DFT results

At the r2SCAN+rVV10 level, SrCa<sub>2</sub>Ga (space group No. 123) (remark: doubtful) shows an average band velocity magnitude at E<sub>F</sub> of 4.353 10⁵ m/s.

At the MACE-MPA-0 (machine-learned potential) level, BaRh<sub>2</sub>GeAs (space group No. 107) (+1.5% isotropic strain within the (001) plane) shows an energy difference ΔE with respect to the unstrained lattice of 3.318 meV atom⁻¹ and a half-trace of the in-plane stress tensor (compression negative) of 1.577 GPa.

At the LDA level, Hg<sub>3</sub>ZnSe<sub>2</sub>Te<sub>2</sub> (space group No. 160) shows a ΔE<sub>f</sub> of -0.2 eV/atom.

At the r2SCAN level, MgCd<sub>4</sub>Te<sub>5</sub> (space group No. 119) (-1% isotropic strain within the (001) plane) shows a volume per atom of 35 Å³ per atom.

According to vdW-DF-cx, Mg<sub>3</sub>Zn<sub>2</sub>Se<sub>5</sub> (space group No. 119) has a volume per atom of 25 Å³ per atom.

According to HSE06, TiMo<sub>3</sub> (space group No. 123) (remark: doubtful: it includes the strain energy of another functional's geometry) has a ΔE<sub>f</sub> of -0.1 eV/atom.

According to HSE06, RbLi2YCl6 (space group R-3) has a calculated E<sub>g</sub>^dir of 6.847 eV.

According to HSE06, CsSnGaF6 (space group P1) (-3.6% uniaxial strain along [001]) (remark: doubtful: this method may have relaxed the cell to another structure than the given one) has a calculated E<sub>g</sub>^dir of 6.088 eV.

At the MS-PBEl level, ZrGa<sub>2</sub>Ge (space group No. 139) shows a volume per atom of 17 Å³ per atom.

According to PBEsol, Mg<sub>2</sub>GeZn<sub>2</sub>O<sub>5</sub> (space group No. 160) (at the lattice parameters of Mg<sub>2</sub>CdZn<sub>2</sub>O<sub>5</sub>) has a lowest zone-center optical phonon frequency (negative if imaginary) of -62.89 1/cm.

At the HSE06 level, Cs<sub>3</sub>RbNa<sub>2</sub>As<sub>2</sub> (space group No. 156) (at the lattice parameters of Cs<sub>3</sub>RbNa<sub>2</sub>P<sub>2</sub>) (remark: doubtful: it relaxed to a cell whose proportions differ from the given one's by over 8%) shows a calculated E<sub>g</sub>^dir of 0.631 eV.

According to SevenNet-0 (machine-learned potential), Tl<sub>2</sub>ZnSiTe<sub>4</sub> (space group No. 121) has a ΔE<sub>f</sub> of -0.3 eV/atom.